Computed values

amorphous Si3N4 with NH2 and NH site densities of 4.3 and 4.3 nm⁻², respectively, vs. amorphous SiO2 with an OH site density of 4.1 nm⁻², initial uptake of bis(cyclopentadienyl)dimethylhafnium with no inhibitor, precursor at 10 Pa
functional: transition-state theory on rev-vdW-DF2//r2SCAN+rVV10 (no better than guessing on published processes)
remark: this method missed its lab check on sticking probabilities; first steps on ideal surfaces, not a film's selectivity; one patch of a glass that a learned potential made; the slab has a lower form; this approach missed its lab check on selectivity
log10 of the uptake rate ratio of Si3N4 to SiO2 at 150 °C: -9.5
log10 of the uptake rate ratio of Si3N4 to SiO2 at 250 °C: -9.0
log10 of the uptake rate ratio of Si3N4 to SiO2 at 350 °C: -8.3